First-principles data

SCAN run on HfWSn2Si4O16 in P-4m2 (remark: doubtful: it includes the strain energy of another functional's geometry) finished: E_mix (ref. HfSnSi2O8 and WSnSi2O8, both I-4m2) = 2.751 meV atom⁻¹